Relaxed structures from a DFT study of these cases:
- an N dangling bond (backed by two Ga and one Al) with added H near the interface of Si3N4 on the polar faces of Al0.25Ga0.75N
- an N dangling bond (backed by two Ga and one Al) near the interface of Si3N4 on the polar faces of Al0.25Ga0.75N

They can include metastable forms and reference structures, such as a clean host or a free molecule. Learned potentials proposed many of the starting structures, and made any amorphous part.

A periodic cell (Al20Ga55H21N146Si50, charge +2), relaxed in r2SCAN:
292
Lattice="11.4786 0 0 -0.4415 11.4701 0 -0.3003 -0.2072 23.7841" pbc="T T T"
N 10.222 1.22 0.481
N 0.077 6.619 0.543
N 7.017 1.979 0.731
N 9.193 4.415 0.699
N 6.087 5.01 0.743
N 3.87 2.694 0.808
N 10.58 9.688 0.824
N 4.246 11.115 0.821
N 0.781 3.523 0.866
N 3.118 5.8 0.927
N 8.319 7.369 0.884
N 5.241 8.044 0.922
N 2.12 8.887 0.904
N 7.471 10.414 0.851
N 1.662 0.42 0.952
Ga 8.75 2.508 1.267
Ga 10.166 7.859 1.327
Al 9.254 10.965 1.3
Ga 6.54 0.27 1.354
Al 0.427 1.68 1.383
Ga 5.715 3.172 1.403
Ga 10.978 4.875 1.424
Ga 7.837 5.573 1.447
Ga 1.816 7.045 1.402
Al 0.852 10.19 1.449
Ga 3.344 0.939 1.544
Ga 2.615 4.1 1.466
Al 4.769 6.271 1.456
Ga 6.99 8.641 1.498
Ga 3.893 9.318 1.535
N 9.219 10.944 3.207
N 6.532 0.202 3.31
N 0.365 1.756 3.285
N 8.792 2.521 3.251
N 5.673 3.318 3.347
N 10.972 4.849 3.324
N 10.108 7.845 3.279
N 3.488 0.973 3.445
N 2.591 4.059 3.407
N 7.826 5.554 3.358
N 4.83 6.329 3.372
N 1.744 7.111 3.389
N 6.956 8.624 3.407
N 3.901 9.329 3.448
N 0.86 10.093 3.35
Ga 10.098 1.244 3.944
Ga 7.001 2.003 3.928
Al 3.049 5.834 3.946
Ga 10.542 9.655 3.931
Ga 1.677 0.45 3.971
Ga 3.915 2.773 4.021
Ga 0.815 3.523 3.98
Ga 9.205 4.295 3.958
Al 6.092 5.059 3.977
Ga -0.028 6.616 4.002
Ga 8.334 7.354 3.966
Al 5.226 8.083 4.01
Al 2.136 8.863 4.013
Ga 7.453 10.438 3.956
Ga 4.36 11.148 4.041
N 1.691 0.471 5.923
N 10.095 1.237 5.893
N 6.987 1.96 5.894
N 0.776 3.554 5.929
N 9.25 4.309 5.901
N 6.108 5.049 5.858
N 2.999 5.854 5.862
N -0.035 6.571 5.947
N 8.333 7.372 5.899
N 5.197 8.139 5.888
N 2.161 8.864 5.91
N 10.53 9.663 5.881
N 7.419 10.466 5.906
N 3.899 2.765 5.951
N 4.375 11.142 5.988
Al 6.549 0.221 6.537
Ga 8.759 2.508 6.514
Ga 5.677 3.269 6.542
Ga 2.568 4.064 6.537
Al 10.979 4.814 6.527
Ga 7.874 5.572 6.496
Ga 4.778 6.331 6.519
Al 1.717 7.108 6.5
Ga 10.107 7.885 6.534
Ga 6.978 8.654 6.503
Al 3.895 9.375 6.523
Ga 9.207 10.926 6.543
Ga 3.457 0.974 6.574
Ga 0.379 1.75 6.572
Ga 0.826 10.152 6.564
N 6.535 0.229 8.439
N 10.982 4.807 8.423
N 7.823 5.574 8.43
N 1.715 7.115 8.387
N 6.943 8.642 8.445
N 3.917 9.347 8.416
N 3.42 1.015 8.539
N 0.41 1.714 8.543
N 8.75 2.517 8.457
N 5.632 3.298 8.498
N 2.603 4.021 8.494
N 4.824 6.335 8.477
N 10.096 7.928 8.476
N 0.839 10.208 8.539
N 9.207 10.93 8.495
Ga 9.188 4.329 9.029
Al 6.105 5.052 9.045
Ga -0.051 6.621 9.03
Ga 8.308 7.377 9.021
Al 5.22 8.112 9.026
Ga 10.078 1.25 9.113
Ga 6.977 2.008 9.099
Al 3.896 2.775 9.096
Ga 0.828 3.534 9.131
Ga 3.013 5.835 9.079
Ga 2.148 8.874 9.116
Ga 7.425 10.421 9.082
Ga 4.309 11.148 9.063
Al 1.713 0.47 9.176
Ga 10.551 9.706 9.193
N 6.118 5.03 10.937
N 8.329 7.405 10.935
N 5.205 8.124 10.915
N 3.896 2.787 11.003
N 9.173 4.335 10.956
N 2.952 5.867 11.024
N -0.038 6.667 10.956
N 7.427 10.427 11.044
N 4.258 11.071 11.016
N 1.694 0.48 11.126
N 10.057 1.313 11.061
N 7.027 1.99 11.076
N 0.795 3.514 11.131
N 2.169 8.828 11.09
N 10.55 9.775 11.222
Ga 10.945 4.889 11.519
Ga 4.772 6.311 11.523
Ga 6.469 0.17 11.6
Al 8.773 2.599 11.577
Ga 5.67 3.263 11.618
Ga 7.844 5.647 11.587
Ga 10.079 7.924 11.617
Ga 6.975 8.622 11.572
Al 3.917 9.288 11.611
Ga 3.493 0.997 11.66
Al 0.336 1.729 11.658
Ga 2.578 4.084 11.742
Al 1.654 7.089 11.668
Ga 9.119 11.042 11.75
Ga 0.93 10.133 11.872
H 0.203 1.514 13.235
H 3.945 1.218 13.327
N 6.061 -0.059 13.43
N 8.921 2.97 13.386
N 10.758 5.226 13.449
N 4.983 6.172 13.419
N 8.039 5.808 13.517
N 1.367 7.162 13.542
N 9.96 7.849 13.524
N 6.963 8.345 13.477
N 2.913 4.302 13.613
N 4.03 8.72 13.573
N 5.545 3.198 13.693
N 8.966 0.015 13.828
N 1.552 9.843 13.842
H 6.512 3.433 13.942
H -0.051 4.553 13.855
Si 9.114 4.595 13.932
H 4.221 9.664 13.949
Si 8.361 7.451 14.032
Si 5.472 7.664 14.042
Si 4.514 4.714 14.127
Si -0.241 6.857 14.104
H 0.393 2.641 14.245
Si 5.466 1.327 14.334
Si 2.356 8.344 14.312
H 9.271 10.987 14.359
Si 8.774 1.739 14.546
Si 6.904 11.206 14.524
N 0.515 3.372 14.966
N 7.176 1.419 15.104
Si 2.136 3.895 15.062
Si 0.843 10.586 15.131
N 1.445 0.795 15.396
N 9.178 4.334 15.601
N 10.614 10.625 15.552
N 3.347 2.739 15.652
N 4.588 0.483 15.771
N 10.02 1.835 15.789
N 4.642 4.913 15.846
N 5.68 7.702 15.768
N 8.419 7.897 15.769
N -0.402 6.793 15.864
N 6.559 10.268 15.918
Si 10.587 3.451 15.993
N 2.754 7.995 16.008
Si -0.19 0.787 16.141
Si 2.962 1.188 16.101
H 9.037 5.122 16.217
N 1.918 5.201 16.233
Si 6.996 8.651 16.357
H 6.588 2.235 16.59
Si 4.58 3.412 16.663
Si 9.79 7.58 16.742
Si 4.329 7.909 16.726
N 1.224 9.994 16.788
Si 5.115 10.875 16.782
Si 3.411 5.385 17.006
Si 0.483 5.721 16.971
Si -0.425 10.179 17.164
N 5.939 2.642 17.299
N 4.172 9.547 17.35
N 11.06 4.165 17.452
Si 2.45 9.103 17.456
N 2.541 1.331 17.744
H 6.826 6.121 17.774
N 10.209 8.924 17.806
N 11.19 0.257 17.896
N 9.437 6.411 17.93
N 4.044 6.661 17.925
N 3.6 3.967 18.002
H 9.066 2.074 18.138
N 6.98 8.857 18.126
N 6.496 0.18 18.241
H 1.957 0.619 18.155
N 0.648 6.686 18.406
Si 2.82 2.666 18.727
Si 7.991 6.011 18.67
Si 6.001 1.769 18.758
Si 10.099 3.851 18.913
Si 7.075 10.421 18.876
N 9.639 2.174 18.98
N 8.437 4.473 19.237
Si 10.646 6.405 19.192
N 2.099 8.737 19.196
Si 10.359 0.682 19.365
Si 10.183 9.208 19.499
N 4.281 2.017 19.616
Si 4.289 6.152 19.604
N 8.821 10.61 19.642
Si 6.546 8.081 19.659
Si 1.62 7.2 19.793
N 1.624 3.016 19.917
N -0.438 4.878 19.927
N 3.795 10.577 19.919
N 5.477 4.846 19.992
N 2.611 5.8 20.107
N 4.944 7.741 20.102
N 10.043 7.673 20.138
N 6.595 2.534 20.175
N 7.596 6.876 20.162
N 2.146 0.38 20.323
Si 7.203 4.129 20.336
N 0.023 9.921 20.328
Si 1.851 10.085 20.353
Si 3.825 0.585 20.523
Si 1.26 4.624 20.492
N 6.494 9.761 20.452
Si 5.026 3.281 20.573
Si 4.667 9.364 20.663
Si 1.182 1.601 20.936
H -0.319 10.675 20.924
N 11.014 0.99 21.014
Si 8.881 7.334 21.315
Si 8.046 10.221 21.311
N 0.778 7.307 21.413
H 0.323 8.22 21.413
N 8.497 0.342 21.995
N 8.572 8.838 22.047
N 7.378 4.359 22.062
N 2.413 9.74 22.082
N 4.107 0.866 22.212
N 4.53 3.532 22.181
N 0.868 4.804 22.194
N 9.626 6.003 22.221
H 5.381 6.072 22.344
N 4.029 9.317 22.255
Si 9.885 1.336 22.438
N 1.688 2.249 22.447
N 10.164 3.079 22.407
Si -0.069 6.217 22.524
H 7.685 0.623 22.552
Si 8.997 4.415 22.73
Si 5.754 4.719 22.787
Si 3.44 2.34 22.885
Si 0.43 3.357 22.938
Si 3.501 10.8 22.952
H 10.264 9.454 23.583
H 7.154 10.06 23.627
H 7.971 7.234 23.655
H 4.842 7.927 23.689
H 1.885 8.724 23.657

A periodic cell (Al20Ga55H21N146Si50), relaxed in r2SCAN:
292
Lattice="11.4786 0 0 -0.4415 11.4701 0 -0.3003 -0.2072 23.7841" pbc="T T T"
N 10.221 1.218 0.457
N 0.043 6.629 0.534
N 6.989 2.006 0.746
N 9.176 4.403 0.674
N 3.828 2.717 0.829
N 0.751 3.526 0.831
N 6.087 5.031 0.759
N 2.132 8.894 0.827
N 10.595 9.666 0.78
N 4.274 11.082 0.767
N 1.634 0.417 0.937
N 3.099 5.805 0.932
N 8.313 7.354 0.896
N 5.226 8.037 0.87
N 7.497 10.45 1.039
Ga 8.743 2.498 1.231
Al 9.314 10.979 1.216
Ga 6.501 0.296 1.308
Al 0.415 1.689 1.348
Ga 10.143 7.854 1.318
Ga 3.351 0.902 1.437
Ga 5.683 3.198 1.387
Ga 2.577 4.101 1.449
Ga 10.951 4.873 1.393
Ga 7.836 5.565 1.436
Al 4.76 6.268 1.436
Ga 1.791 7.048 1.365
Ga 6.98 8.623 1.431
Al 0.856 10.185 1.401
Ga 3.902 9.328 1.486
H 7.596 10.572 2.045
N 8.791 2.512 3.236
N 9.241 10.936 3.198
N 6.535 0.198 3.318
N 0.363 1.758 3.263
N 5.663 3.319 3.344
N 10.965 4.846 3.304
N 10.105 7.843 3.276
N 0.867 10.075 3.311
N 3.492 0.956 3.379
N 2.577 4.058 3.396
N 7.825 5.545 3.357
N 4.826 6.328 3.357
N 1.736 7.112 3.362
N 6.948 8.618 3.388
N 3.899 9.319 3.408
Ga 1.686 0.444 3.913
Ga 10.1 1.236 3.922
Ga 6.997 2 3.906
Ga 9.201 4.284 3.941
Al 3.043 5.83 3.916
Ga 8.325 7.351 3.946
Ga 10.549 9.651 3.912
Ga 3.904 2.756 3.98
Ga 0.806 3.52 3.959
Al 6.088 5.055 3.962
Ga -0.033 6.61 3.981
Al 5.226 8.079 3.989
Al 2.14 8.855 3.987
Ga 7.446 10.422 4.013
Ga 4.356 11.146 4.011
N 6.107 5.042 5.847
N 3 5.845 5.841
N 1.694 0.459 5.885
N 10.097 1.225 5.88
N 6.988 1.952 5.884
N 3.896 2.751 5.922
N 0.776 3.545 5.914
N 9.252 4.298 5.891
N -0.031 6.559 5.933
N 8.334 7.362 5.891
N 5.197 8.13 5.874
N 2.167 8.851 5.888
N 10.537 9.651 5.868
N 7.422 10.452 5.933
N 4.374 11.129 5.968
Al 6.543 0.217 6.531
Ga 0.385 1.738 6.549
Ga 8.761 2.497 6.501
Ga 5.672 3.257 6.523
Ga 2.571 4.051 6.517
Al 10.982 4.802 6.515
Ga 7.874 5.558 6.484
Ga 4.775 6.32 6.507
Al 1.721 7.095 6.485
Ga 10.111 7.873 6.52
Ga 6.976 8.632 6.506
Al 3.897 9.365 6.511
Ga 0.833 10.143 6.541
Ga 9.221 10.917 6.54
Ga 3.456 0.962 6.553
N 6.536 0.216 8.431
N 8.757 2.501 8.445
N 10.991 4.79 8.411
N 7.827 5.554 8.422
N 1.726 7.095 8.375
N 6.945 8.623 8.445
N 3.924 9.328 8.403
N 3.423 1 8.517
N 0.417 1.7 8.521
N 5.633 3.284 8.483
N 2.612 4.006 8.478
N 4.828 6.316 8.468
N 10.105 7.91 8.463
N 0.846 10.19 8.515
N 9.213 10.914 8.489
Ga 9.199 4.311 9.022
Al 6.107 5.033 9.044
Ga -0.039 6.603 9.022
Ga 8.316 7.357 9.012
Al 5.221 8.089 9.027
Ga 10.088 1.236 9.106
Ga 6.981 1.999 9.089
Al 3.899 2.756 9.097
Ga 0.842 3.517 9.127
Ga 3.022 5.814 9.086
Ga 2.155 8.857 9.107
Ga 7.428 10.408 9.081
Ga 4.309 11.133 9.062
Al 1.718 0.452 9.162
Ga 10.56 9.691 9.186
N 9.192 4.313 10.947
N 6.128 5.002 10.94
N -0.019 6.643 10.945
N 8.342 7.381 10.921
N 5.21 8.087 10.913
N 3.902 2.764 10.997
N 2.965 5.842 11.034
N 7.429 10.411 11.043
N 4.263 11.049 11.002
N 1.686 0.453 11.086
N 10.068 1.296 11.05
N 7.038 1.98 11.06
N 0.818 3.496 11.128
N 2.179 8.806 11.076
N 10.557 9.754 11.205
Ga 10.965 4.867 11.523
Ga 6.464 0.167 11.591
Al 0.352 1.706 11.649
Al 8.785 2.579 11.577
Ga 5.668 3.229 11.628
Ga 7.859 5.621 11.582
Ga 4.783 6.273 11.557
Ga 10.096 7.9 11.603
Ga 6.982 8.596 11.562
Al 3.927 9.268 11.606
Ga 3.473 0.968 11.708
Al 1.668 7.071 11.674
Ga 2.604 4.058 11.78
Ga 9.13 11.025 11.754
Ga 0.943 10.117 11.865
H 0.23 1.508 13.227
H 3.706 1.119 13.284
N 6.094 0.011 13.424
N 8.938 2.946 13.384
N 10.79 5.203 13.45
N 8.071 5.774 13.498
N 5.008 6.114 13.455
N 1.391 7.152 13.546
N 9.988 7.821 13.497
N 6.977 8.288 13.45
N 4.055 8.695 13.556
N 5.575 3.143 13.726
N 2.952 4.279 13.655
N 9.02 -0.003 13.802
N 1.57 9.832 13.813
H 6.548 3.394 13.939
H -0.02 4.536 13.869
Si 9.144 4.568 13.934
Si 8.39 7.42 14.012
Si 5.488 7.624 14.047
H 4.256 9.631 13.95
Si -0.217 6.843 14.117
Si 4.555 4.659 14.212
H 0.444 2.651 14.293
Si 2.379 8.345 14.315
H 9.32 10.972 14.353
Si 5.609 1.345 14.454
Si 6.956 11.181 14.489
Si 8.838 1.722 14.564
N 0.55 3.392 15
N 7.261 1.386 15.149
Si 2.171 3.902 15.118
Si 0.89 10.604 15.107
N 1.522 0.806 15.374
N 10.664 10.649 15.531
N 9.199 4.321 15.601
N 3.368 2.74 15.706
N 8.458 7.862 15.722
N 4.659 0.467 15.773
N 10.094 1.838 15.766
N 5.687 7.662 15.76
N 6.588 10.182 15.799
N 4.707 4.838 15.944
N -0.389 6.794 15.869
Si 10.615 3.46 16.025
N 2.803 8.048 16.005
Si -0.104 0.808 16.135
Si 3.02 1.179 16.14
H 9.038 5.114 16.208
N 1.946 5.256 16.246
Si 7.032 8.595 16.316
N 1.277 10.022 16.748
Si 4.537 3.346 16.839
Si 9.801 7.587 16.754
Si 4.366 7.932 16.751
Si 5.267 10.867 16.789
H 6.425 2.069 16.935
Si 0.495 5.753 17.006
Si 3.44 5.397 17.053
Si -0.374 10.199 17.152
N 4.237 9.579 17.387
N 11.07 4.211 17.467
Si 2.502 9.167 17.451
N 5.693 2.367 17.586
H 6.805 6.051 17.695
N 2.588 1.354 17.787
N 10.293 8.918 17.798
N -0.15 0.317 17.86
N 9.392 6.437 17.947
N 4.05 6.704 17.953
N 7.071 8.775 18.033
N 6.849 0.119 18.052
N 3.49 4.006 18.053
H 2.023 0.621 18.189
N 0.598 6.748 18.444
H 8.743 2.138 18.493
Si 7.921 5.995 18.652
Si 2.667 2.734 18.79
Si 7.36 10.362 18.78
Si 10.055 3.888 18.905
Si 5.91 1.278 19.019
N 9.637 2.207 18.975
N 8.348 4.428 19.194
Si 10.56 6.515 19.231
N 2.098 8.85 19.187
Si 10.354 0.685 19.273
N 8.975 10.675 19.369
Si 10.101 9.299 19.502
Si 6.498 8.128 19.599
Si 4.269 6.28 19.676
N 4.974 -0.067 19.822
N 1.293 3.029 19.819
Si 1.6 7.269 19.792
N 10.924 4.978 19.931
N 3.808 2.302 19.977
N 5.419 4.904 20.018
N 2.559 5.86 20.127
N 7.492 6.856 20.111
N 4.886 7.922 20.137
N 6.395 2.479 20.236
N 9.889 7.774 20.18
N 6.647 9.747 20.228
Si 7.105 4.047 20.293
N 2.132 0.32 20.357
Si 1.706 10.064 20.431
Si 1.12 4.655 20.465
N -0.037 9.888 20.458
Si 3.765 0.742 20.648
Si 4.889 3.372 20.61
Si 4.779 9.734 20.674
Si 1.119 1.598 20.903
N 10.98 0.938 20.992
H -0.395 10.706 20.968
Si 8.687 7.368 21.334
N 0.7 7.368 21.413
H 0.16 8.233 21.373
N 3.114 9.871 21.53
Si 7.225 10.067 21.883
N 7.344 4.325 22.033
N 8.363 0.263 22.057
N 0.774 4.828 22.179
N 9.548 6.023 22.215
N 8.185 8.71 22.224
N 4.056 0.939 22.329
N 4.501 3.648 22.266
N 5.494 10.13 22.293
H 7.572 0.814 22.415
Si 9.802 1.256 22.364
N 1.659 2.295 22.391
N 10.102 3.038 22.368
H 5.464 6.141 22.387
Si -0.164 6.24 22.497
Si 8.955 4.403 22.683
Si 5.76 4.752 22.789
Si 4.011 10.818 22.804
Si 3.414 2.413 22.892
Si 0.364 3.351 22.89
H 10.264 9.412 23.54
H 4.921 7.884 23.632
H 1.906 8.665 23.589
H 7.979 7.299 23.666
